{"formula": "zirconium gallium silicide (ZrGaSi₂)", "sg": "Cmmm", "xc": "r²SCAN", "ρ_calc [g/cm³]": 5.19, "decomposition energy ΔEd (compound minus competing phases) [meV/atom]": 48, "cohesive energy Ec [eV atom⁻¹]": 4.92, "density of states at the Fermi level [per eV per atom]": 0.24}
{"formula": "ScCoNi3As4", "sg": "Pm", "xc": "r2SCAN+rVV10", "ρ_calc [g/cm³]": 7.35, "decomposition energy ΔEd (compound minus competing phases) [meV/atom]": 81, "cohesive energy Ec [eV atom⁻¹]": 4.53, "density of states at the Fermi level [per eV per atom]": 0.44}
{"formula": "Hf3WN6", "sg": "P-31c", "xc": "r²SCAN", "ρ_calc [g/cm³]": 10.77, "decomposition energy ΔEd (compound minus competing phases) [meV/atom]": 155, "cohesive energy Ec [eV atom⁻¹]": 6.90}
{"formula": "nickel chromium zirconium oxide (NiCr₂ZrO₆)", "sg": "P1̄", "xc": "r2SCAN+U", "ρ_calc [g/cm³]": 5.39, "decomposition energy ΔEd (compound minus competing phases) [meV/atom]": 46}
{"formula": "strontium carbide (Sr₆C)", "sg": "C2/m", "xc": "r²SCAN", "ρ_calc [g/cm³]": 2.74, "cohesive energy Ec [eV atom⁻¹]": 2.64, "density of states at the Fermi level [per eV per atom]": 0.41}
{"formula": "delafossite silver chromite", "expt.": "density = 6.63 g/cm³ (delafossite type)", "xc": "r2SCAN+U", "ρ_calc [g/cm³]": 6.63}
{"formula": "ZrTi2Ni3As", "sg": "Pmm2", "xc": "r²SCAN", "ρ_calc [g/cm³]": 7.35, "decomposition energy ΔEd (compound minus competing phases) [meV/atom]": 86, "cohesive energy Ec [eV atom⁻¹]": 5.21, "density of states at the Fermi level [per eV per atom]": 0.54}
{"formula": "Ag3Al", "sg": "Pm-3m", "case": "no spin", "expt.": "Ag3Al (Mn type (cP20), P4332): density = 8.7 g/cm³", "xc": "r²SCAN", "ρ_calc [g/cm³]": 8.74, "cohesive energy Ec [eV atom⁻¹]": 3.07, "density of states at the Fermi level [per eV per atom]": 0.279}
{"formula": "NbGe6", "sg": "I4/mmm", "xc": "r²SCAN", "ρ_calc [g/cm³]": 6.57, "decomposition energy ΔEd (compound minus competing phases) [meV/atom]": 373, "cohesive energy Ec [eV atom⁻¹]": 4.01, "density of states at the Fermi level [per eV per atom]": 0.57}
{"formula": "gold vanadium antimonide (Au₂VSb)", "sg": "C2/m", "xc": "r2SCAN+rVV10", "ρ_calc [g/cm³]": 12.20, "decomposition energy ΔEd (compound minus competing phases) [meV/atom]": 126, "cohesive energy Ec [eV atom⁻¹]": 3.86, "density of states at the Fermi level [per eV per atom]": 0.45}
{"formula": "Mg3ScAlN4", "sg": "P63mc", "xc": "r²SCAN", "ρ_calc [g/cm³]": 3.01, "decomposition energy ΔEd (compound minus competing phases) [meV/atom]": 318, "cohesive energy Ec [eV atom⁻¹]": 4.59}
{"formula": "niobium iron boride (NbFeB₂)", "sg": "Amm2", "xc": "PBEsol", "ρ_calc [g/cm³]": 7.30, "decomposition energy ΔEd (compound minus competing phases) [meV/atom]": 161, "density of states at the Fermi level [per eV per atom]": 0.48}
{"formula": "titanium niobium antimonide (Ti₂NbSb)", "sg": "P4₂/mmc", "xc": "r²SCAN", "ρ_calc [g/cm³]": 7.15, "decomposition energy ΔEd (compound minus competing phases) [meV/atom]": 28, "cohesive energy Ec [eV atom⁻¹]": 4.98, "density of states at the Fermi level [per eV per atom]": 0.81}
{"formula": "zinc gallium tin antimonide (ZnGaSnSb₃)", "sg": "P2₁", "xc": "r2SCAN+rVV10", "ρ_calc [g/cm³]": 5.68, "decomposition energy ΔEd (compound minus competing phases) [meV/atom]": 16, "cohesive energy Ec [eV atom⁻¹]": 2.87}
{"formula": "scandium silicide (Sc₇Si₃)", "sg": "Pnma", "xc": "r²SCAN", "ρ_calc [g/cm³]": 3.14, "decomposition energy ΔEd (compound minus competing phases) [meV/atom]": 59, "cohesive energy Ec [eV atom⁻¹]": 4.81, "density of states at the Fermi level [per eV per atom]": 0.60}
{"formula": "Zr4V5Mo3", "sg": "P-6m2", "xc": "PBEsol", "ρ_calc [g/cm³]": 7.53, "decomposition energy ΔEd (compound minus competing phases) [meV/atom]": 33, "density of states at the Fermi level [per eV per atom]": 1.24}
{"formula": "Bi2ZrSnS6", "sg": "Pmn21", "case": "no spin", "xc": "r2SCAN+rVV10", "ρ_calc [g/cm³]": 5.36, "cohesive energy Ec [eV atom⁻¹]": 4.15}
{"formula": "strontium magnesium aluminum nitride (Sr₂MgAlN₃)", "sg": "C2/c", "xc": "r²SCAN", "ρ_calc [g/cm³]": 4.22, "decomposition energy ΔEd (compound minus competing phases) [meV/atom]": 97, "cohesive energy Ec [eV atom⁻¹]": 4.32}
{"formula": "Rb₃K₁₁(Se₃)(PO₄)₄", "sg": "P1", "xc": "r²SCAN", "ρ_calc [g/cm³]": 3.10, "decomposition energy ΔEd (compound minus competing phases) [meV/atom]": 26, "cohesive energy Ec [eV atom⁻¹]": 4.28}
{"formula": "lithium tetraiodoindate", "sg": "P2₁/c", "xc": "r2SCAN+rVV10", "ρ_calc [g/cm³]": 4.61, "decomposition energy ΔEd (compound minus competing phases) [meV/atom]": -1, "cohesive energy Ec [eV atom⁻¹]": 2.55}
{"formula": "Zn2FeScO5", "sg": "Pm", "xc": "r2SCAN+U", "ρ_calc [g/cm³]": 4.97, "decomposition energy ΔEd (compound minus competing phases) [meV/atom]": 18}
{"formula": "Cu₃Si₃B₂", "sg": "P1", "xc": "r²SCAN", "ρ_calc [g/cm³]": 4.59, "decomposition energy ΔEd (compound minus competing phases) [meV/atom]": 118, "cohesive energy Ec [eV atom⁻¹]": 4.69, "density of states at the Fermi level [per eV per atom]": 0.16}
{"formula": "chromium silicide (Cr₂Si)", "sg": "P31m", "xc": "r²SCAN", "ρ_calc [g/cm³]": 5.71, "decomposition energy ΔEd (compound minus competing phases) [meV/atom]": 68, "cohesive energy Ec [eV atom⁻¹]": 4.01, "density of states at the Fermi level [per eV per atom]": 0.45}
{"formula": "CoFeF6", "sg": "P6/m", "xc": "r2SCAN+U", "ρ_calc [g/cm³]": 3.11, "decomposition energy ΔEd (compound minus competing phases) [meV/atom]": 23}
{"formula": "lanthanum ruthenium boride (LaRuB)", "sg": "P2₁/c", "xc": "r²SCAN", "ρ_calc [g/cm³]": 7.31, "cohesive energy Ec [eV atom⁻¹]": 5.92, "density of states at the Fermi level [per eV per atom]": 0.469}
{"formula": "iron titanium oxide (Fe₃TiO₆)", "sg": "P1", "xc": "r2SCAN+U", "ρ_calc [g/cm³]": 5.00}
{"formula": "Ru2InSb5", "sg": "P21", "xc": "r2SCAN+rVV10", "ρ_calc [g/cm³]": 8.07, "decomposition energy ΔEd (compound minus competing phases) [meV/atom]": 75, "cohesive energy Ec [eV atom⁻¹]": 3.95, "density of states at the Fermi level [per eV per atom]": 0.13}
{"formula": "KMgAs", "sg": "P4/nmm", "xc": "r2SCAN+rVV10", "ρ_calc [g/cm³]": 2.92, "decomposition energy ΔEd (compound minus competing phases) [meV/atom]": -125, "cohesive energy Ec [eV atom⁻¹]": 2.79}
{"formula": "lanthanum terbium titanium oxide (La₂TbTiO₆)", "sg": "Pmmm", "xc": "r2SCAN+U", "ρ_calc [g/cm³]": 6.23, "decomposition energy ΔEd (compound minus competing phases) [meV/atom]": 155}
{"formula": "palladium titanium sulfide (PdTiS₂)", "sg": "Pnma", "xc": "r2SCAN+rVV10", "ρ_calc [g/cm³]": 5.75, "decomposition energy ΔEd (compound minus competing phases) [meV/atom]": 98, "cohesive energy Ec [eV atom⁻¹]": 4.96, "density of states at the Fermi level [per eV per atom]": 0.23}
{"formula": "nickel manganese oxide (NiMn₂O₆)", "sg": "P3̄1m", "xc": "r2SCAN+U+rVV10", "ρ_calc [g/cm³]": 4.77, "decomposition energy ΔEd (compound minus competing phases) [meV/atom]": 148}
{"formula": "copper mercury beryllium oxide (Cu₂HgBeO₅)", "sg": "P2", "xc": "r2SCAN+rVV10", "ρ_calc [g/cm³]": 7.19, "decomposition energy ΔEd (compound minus competing phases) [meV/atom]": 126, "cohesive energy Ec [eV atom⁻¹]": 4.04, "density of states at the Fermi level [per eV per atom]": 0.12}